First-principles data

Within GGA-PBEsol, Au$_5$Cu$_3$ (space group No. 107) (under an applied pressure of 2 GPa) is found to have a density of states within about 0.2 eV of the Fermi level of 0.274 states/eV per atom.
WPdNi$_2$Ge$_2$ (space group No. 99) (strained +1.12% in shear between [110] and [001]) was studied in DFT-LDA, where its density of states within about 0.2 eV of the Fermi level equals 0.765 states/eV per atom.
Within r²SCAN, Au$_4$MnTe$_4$ (space group No. 121) is found to have a density of states within about 0.2 eV of the Fermi level of 0.424 states/eV per atom, a spin polarisation near the Fermi level of 22.12 % and a largest spin moment on one atom of 4.365 μB.
Within GGA-PBEsol, Ca$_3$RhCu (space group No. 11) (-1.6% (100) biaxial strain) (remark: doubtful) is found to have a density of states within about 0.2 eV of the Fermi level of 0.375 states/eV per atom.
Within r²SCAN, Sc$_6$GeC (space group No. 10) (remark: doubtful: the average over energy may be far from the value at the Fermi level itself, and can even change the other way) is found to have a density of states within about 0.2 eV of the Fermi level of 1.121 states/eV per atom.
Within GGA-PBEsol, Ba$_2$CuO$_3$ (space group No. 71) (+3.6% (001) biaxial strain) is found to have a density of states within about 0.2 eV of the Fermi level of 0.118 states/eV per atom, an energy relative to the unstrained cell of 17.84 meV/atom and a mean in-plane stress, positive in tension of 4.642 GPa.
RuCo$_3$ (space group No. 123) (at the lattice parameters of FeCo$_3$) was studied in DFT-LDA, where its density of states within about 0.2 eV of the Fermi level equals 1.619 states/eV per atom, its spin polarisation near the Fermi level equals -44.00 % and its largest spin moment on one atom equals 1.568 μB.
rutile TaO2 (space group P42/mnm) was studied in TASK, where its density of states within about 0.2 eV of the Fermi level equals 0.335 states/eV per atom.
Within MGGAC, MoRuCo (space group Amm2) (+0.5% biaxial strain in the (001) plane) is found to have a density of states within about 0.2 eV of the Fermi level of 0.924 states/eV per atom.
Within MGGAC, MAX-phase Zr$_2$InN is found to have a density of states within about 0.2 eV of the Fermi level of 0.401 states/eV per atom.
Ag$_2$Te$_3$ (space group No. 43) was studied in WC, where its density of states within about 0.2 eV of the Fermi level equals 0.123 states/eV per atom.
GdSn (space group No. 221) was studied in r²SCAN, where its density of states within about 0.2 eV of the Fermi level equals 1.054 states/eV per atom, its mean Fermi velocity equals 4.535 10⁵ m/s, its spin polarisation near the Fermi level equals 48.99 % and its largest spin moment on one atom equals 6.982 μB.